Simulation summary

Mo atom inserted into amorphous WO₃, charge q = +6, E_F − E_VBM = E_g/2, mean of the per-cell minimum-energy sites by PBEsol on r²SCAN geometries (remark: not checked against measurements; a learned potential made the glass; the glass settled further in some cells) → solution energy referenced to bulk Mo -7.04 eV, E_sol vs. isolated Mo atom -14.16 eV
V2AlC (space group P63/mmc), Be on V's site by DFT (r2SCAN) (remark: not checked against measurements) → dissolution energy of Be with elemental bulk Be and V as reference states 2.07 eV
NbN (space group P6̄m2), Sn_N center by PBEsol on r²SCAN geometries (remark: not checked against measurements) → dissolution energy of Sn with bulk Sn and N₂ as reference states 11.16 eV
Y₂Si₂O₇ in the amorphous state, one Ne atom, site of lowest insertion energy in one supercell, nearest atom of the unperturbed glass 2.57 Å from its center, tightest contact Ne–O 2.63 Å by r²SCAN on r²SCAN+rVV10 geometries (remark: not checked against measurements; a learned potential made the glass) → insertion energy (from the gas phase, negative when bound) 0.06 eV
Ni₂Si (space group Pnma), Co_Ni center, most stable of the symmetry-inequivalent sites by DFT (r2SCAN) (remark: not checked against measurements) → dissolution energy of Co with elemental bulk Co and Ni as reference states 0.25 eV
Co (space group P6₃/mmc), Cᵢ center, ferromagnetic state, energetically preferred site, 6-fold Co-coordinated C, diamond as the carbon reference state by PBEsol on rescaled RPBE geometries (remark: the same calculation in RPBE missed its lab check on heats of solution) → E_sol (no ZPE) 0.66 eV
Pd atom inserted into amorphous W₂C, inserted into the largest voids, then relaxed, average over sites by DFT (r2SCAN) (remark: not checked against measurements; a learned potential made the glass; the glass settled further at some sites; an estimate, as the glass settled further at some sites) → solution energy referenced to bulk Pd 0.88 eV
a-SiOₓ with x = 1.5 and one extra Rh atom, charge q = +3, E_F − E_VBM = E_g/2, mean of the per-cell minimum-energy sites by r²SCAN+rVV10 on r²SCAN geometries (remark: not checked against measurements; the glass is a bond-switching model; the glass settled further in some cells) → solution energy referenced to bulk Rh 6.96 eV, E_sol vs. isolated Rh atom 1.17 eV
Pd₂Si (space group P6̄2m), Nb_Pd center, most stable of the symmetry-inequivalent sites by optB86b-vdW on r²SCAN geometries (remark: not checked against measurements) → dissolution energy of Nb with elemental bulk Nb and Pd as reference states 0.91 eV
Ru₂Al₃ (space group I4/mmm), P bound to the Al vacancy, lowest-energy Al site, P coordinated by 5 Ru and 5 Al, vacancy formation energy included, P referenced to P2 gas and Al to the pure element by RPBE on rescaled r²SCAN geometries (remark: not checked against measurements) → E_sol (no ZPE) -0.80 eV, ΔE_sol (with r2SCAN ZPE correction) -0.76 eV
an extra Sn atom in organosilicate glass (SiCOH) with one methyl group to three Si, charge +2, Fermi level at mid-gap, mean over cells' lowest sites by PBEsol on r²SCAN geometries (remark: not checked against measurements; the glass is a bond-switching model) → solution energy referenced to bulk Sn 3.41 eV, E_sol vs. isolated Sn atom -0.16 eV
an extra Nb atom in amorphous Si3N4, charge 0, mean over cells' lowest sites by HSE06 on r²SCAN geometries (remark: not checked against measurements; a learned potential made the glass; the guest binds to a flaw of the glass in some cells) → E_sol vs. isolated Nb atom -4.99 eV
Rh atom inserted into amorphous Al₂SiO₅, total cell charge 0, mean over cells of the lowest-energy site by DFT (r2SCAN) (remark: not checked against measurements; a learned potential made the glass) → solution energy referenced to bulk Rh 2.94 eV, E_sol vs. isolated Rh atom -2.47 eV
HfN (space group Fm3̄m), Sn_N center by RPBE on r²SCAN geometries (remark: not checked against measurements) → dissolution energy of Sn with bulk Sn and N₂ as reference states 9.85 eV
V2N (space group P-31m), Os on N's site, the lowest of the inequivalent sites, rich limits set by the pure elements or spontaneous vacancies, ignoring other compounds by PBEsol on r²SCAN geometries (remark: not checked against measurements) → solution energy of Os under V-rich conditions, relative to bulk Os 4.16 eV, solution energy of Os under N-rich conditions, relative to bulk Os 7.53 eV
NiSi (space group Pnma), Nb_Ni center, rich limits from the elemental reference phases or the onset of spontaneous vacancy formation, neglecting secondary compound phases by DFT (r2SCAN) (remark: not checked against measurements) → solution energy of Nb under Ni-rich conditions, relative to bulk Nb 1.93 eV, solution energy of Nb under Si-rich conditions, relative to bulk Nb 0.98 eV